Computed values

Crystal  Space group  System  Functional  Remark  Result
Ga₀.₇₅P₀.₂₅N  P6₃mc, No. 186  random alloy  DFT (r2SCAN)  The cell didn't keep the structure that is given, since its atoms moved up to 1.6 Å from their sites, so its values are those of a distorted form  formation energy -0.3 eV atom⁻¹
TlBe₂(BO₃)F₂  R32, No. 155  (0001) surface, top layer half a plane of Tl, then F  DFT (r2SCAN)  -  Δz of surface Tl (positive away from the slab center) -0.23 angstrom
In₇AlP₈  F4̄3m, No. 216  self-trapped electron  r²SCAN+rVV10  no self-trapped carrier was found  EST 0.00 eV
Cd₅Se₄S  P3m1, No. 156  S vacancy (V_S), Wyckoff position 1b at (1/3, 2/3, 0.02), growth conditions that minimize the defect formation energy  r²SCAN+rVV10 with HSE06 band edges  further charges may be stable  formation energy E_f of the defect with charge +2 for a Fermi level at the top of the valence band -0.30 eV; formation energy E_f of the defect with charge +1 for a Fermi level at the top of the valence band 0.89 eV; formation energy E_f of the defect with charge 0 for a Fermi level at the top of the valence band 1.06 eV
BiInSe3  Pnma  -  r²SCAN+rVV10  -  cell volume per atom 27 Å3/atom
C₆H₄Cl₃CsN₂O₃  P2₁/m, No. 11  (110) surface, top layer half a plane of H, then 2 H, N, O, half a plane of H and OCl  r²SCAN+rVV10  -  Δz of surface H (positive away from the slab center) -0.08 angstrom
InGa2N3  Cmc21  Si on Ga's site  hybrid DFT (HSE06)  further charges may be stable  charge-state transition level (0/+) referenced to the VBM 2.15 eV; charge-state transition level (0/+) under the CBM 0.02 eV
Sc₂WO₆  P4₂/mnm, No. 136  (110) surface, top layer O, then 2 O  DFT (r2SCAN)  -  energy of occupied surface states above the valence band maximum 0.41 eV; unoccupied surface-state position below the conduction band edge 0.21 eV; average surface stress (fxx + fyy)/2 (positive in tension) 0.4 N/m
SbOSe  C2, No. 5  -  r²SCAN+rVV10  -  exfoliation energy normalised by in-plane area 22.2 meV Å⁻²; E_exfoliation 110 meV per atom; monolayer ionization energy 5.32 eV
YSc₂N₃  P3̄m1, No. 164  O replacing N (O_N), Wyckoff position 2d (1/3, 2/3, 0.82)  hybrid DFT (HSE06)  -  charge-state transition level (0/+) referenced to the VBM 0.91 eV; charge-state transition level (0/+) under the CBM 0.00 eV
SrSc₂F₈  C2/m, No. 12  Hf replacing Sc (Hf_Sc)  r²SCAN with HSE06 band edges  further charges may be stable; Its formation energy is below zero at every Fermi level, so either the crystal takes up this defect in bulk, or a competing phase that would limit it isn't listed  emission linewidth at 300 K for hole capture by the 0 charge state 0.75 eV
BeZnSi2P4  I-4  Al on Si's site, site 2b at 0 0 0.5, in the growth that favours it most  r²SCAN with HSE06 band edges  -  defect formation energy at mid-gap 0.18 eV